DFT results

We ran r2SCAN on Mn2Ni9Al [P4/mmm, tetragonal] and found that its mean Bader charge on manganese atoms is 0.68 e, its mean Bader charge on nickel atoms is -0.38 e and its mean Bader charge on aluminum atoms is 2.04 e. We ran r2SCAN+rVV10 on Rb4CuAuP2 [C2/m, monoclinic] and found that its density of states effective mass for electrons is 0.44 m0, its effective density of states in the conduction band at 300 K is 7.2e+18 per cm³, its gap to the next-higher conduction band is 0.57 eV, its hole effective mass m_p* is 2.5 m0, its hole DOS mass m_dh is 2.1 m0 and its valence band effective density of states N_v at 300 K is 7.7e+19 per cm³. When tristrontium silicate [P4/ncc, tetragonal] is calculated with r2SCAN, the number of electrons in occupied 3p states per Si atom is 0.9, the centre of gravity of the occupied Si 3p states with respect to the top of the valence band is -4.37 eV, the number of electrons in occupied 2p states per O atom is 5.3 and the centre of gravity of the occupied O 2p states with respect to the top of the valence band is -2.36 eV. We ran r2SCAN with spin–orbit coupling on Fe3Pt [I4/mmm, tetragonal] and found that its orbital magnetic moment of platinum with spins along c is 0.091 Bohr magnetons and its μ_orb of Pt (spins ∥ a) is 0.107 Bohr magnetons.